Computed values

formula  symmetry  case  functional  computed bandgap energy [eV]
(010)-oriented ZrNbNiP surface  P21/m  7.1 Å film  r²SCAN+rVV10  0.00
Zr2Pt2TeS2Se5  Pm  -  rSCAN  0.00